DFT results

crystal; case; functional; remark; result
bilayer of GaSe-type Ga2SSe (Se-Ga-Ga-S from the bottom) on H-MoTe2 midway between AbA BccB and AbA CaaC stacking; sites lettered from the bottom, anions in capitals, strained to a common lattice; HSE06-D3(BJ) on r2SCAN+rVV10 geometries; "not checked against measurements; sensitive to the layer spacing, which this method didn't relax"; energy relative to AbA BccB stacking 32.16 meV per unit cell
a parallel bilayer of GaSe-type AlS on H-MoTe2 midway between AbA BccB and AbA CaaC stacking; sites lettered from the bottom, anions in capitals, strained to a common lattice; rev-vdW-DF2; "not checked against measurements; sensitive to the choice of valence shells"; "energy relative to AbA BccB stacking 18.80 meV per unit cell; vertical distance between the nearest atomic planes of adjacent layers 3.464 Å"